DFT results

DFT (PBEsol) gives the AgCu5 (010) surface [Cmmm] (5.5 Å slab) a surface formation energy of 1.91 J/m². DFT (r2SCAN) gives the MgCd2S3 (001) surface [Immm] (11.3 Å slab) a surface formation energy of 0.76 J/m². DFT (r2SCAN) gives the (010) surface of BaAgBiTe3 [P21/m] (9.0 Å film) a surface formation energy of 0.38 J/m². DFT (PBEsol) gives the Y3Ir2NiAl3 (10-10) surface [P-62m] (6.0 Å slab) a surface formation energy of 1.68 J/m². PBEsol+SOC gives the (10-10) surface of La3FeAl3Si2 [P-62m] (6.1 Å film) (remark: doubtful: it includes the strain energy of another functional's geometry) a surface formation energy of 1.28 J/m². SevenNet-l3i5+D3(BJ) (machine-learned potential) predicts that the (101) face of lanthanum tantalate (LaTaO4) [I41/a] (14.6 Å slab) has a surface formation energy of 1.10 J/m². MACE-MPA-0 (machine-learned potential) gives the RuNi4Al5 (110) surface [P4/mmm] (6.2 Å slab) a surface formation energy of 1.67 J/m². r²SCAN+SOC predicts that the Mg3S2Se (100) surface [Immm] (7.4 Å slab) (remark: doubtful: it includes the strain energy of another functional's geometry) has a surface formation energy of 0.88 J/m².